Calculated properties

- tetragonal Al2Cu4Ru in I4mm: MACE-MPA-0 (machine-learned potential) bulk modulus B 132 GPa
- rhombohedral Pb4Ti7 in R-3m: MACE-MPA-0 (machine-learned potential) bulk modulus B 86 GPa
- monoclinic ordered Cs2Cd0.5Zn0.5Sn in C2/m: r2SCAN meta-GGA bulk modulus B 12 GPa
- TiGeO4 in Cmmm, on the lattice of SnGeO4: r2SCAN meta-GGA bulk modulus B 166 GPa
- rhombohedral ordered Ba0.5Ca1.5Ni3Cu in R3m: MACE-MPA-0 (machine-learned potential) bulk modulus B 73 GPa
- γ-PdCl2 in P21/c: rVV10 bulk modulus B 27 GPa
- triclinic AlMg2Zn in P1: MACE-MPA-0 (machine-learned potential) bulk modulus B 50 GPa
- monoclinic AgAuO2Sn in C2/c: MACE-MPA-0 (machine-learned potential) bulk modulus B 35 GPa
- Pb3MgO in Pm-3m: DFT-LDA bulk modulus B 61 GPa
- rhombohedral Pt in R-3m: EAM (force field) bulk modulus B 268 GPa [expt.: Pt (phase not stated): bulk modulus = 278 GPa (measurement temperature between 1 and 300 K)]
- In5Ga3N4As4 in R3m: PET-MAD-S 1.6 (machine-learned potential) bulk modulus B 87 GPa
- Fe4PtPd3 in C2/m: EAM (force field) bulk modulus B 178 GPa